Crystal	Symmetry	Case	Theory	Remark	Isotropic ¹⁷O hyperfine coupling a [MHz]	Axial ¹⁷O hyperfine coupling b (A∥ = a + 2b) [MHz]	Quadrupole coupling eQVzz/h of ¹⁷O [MHz]	Net spin on the atom (in its Voronoi cell) [electrons]
HfZrO4	Pc	F on O's site next to Sr on Hf's site, polar orthorhombic phase, Hf and Zr in alternate (001) planes, charge 0, spin 1/2, on the O site with 2 Hf and 1 Zr at a mean 2.11 Å, about C1 symmetry, nucleus: O with 2 Hf at 2.12 to 2.19 Å, 1 O at 2.26 Å and 1 Zr at 2.26 Å, with the most spin	DD-PBE0 on HSE06 geometries	this charge is never the stable one; the defect's images may have set the spin's place	-54.7	-80.6	-7.45	0.502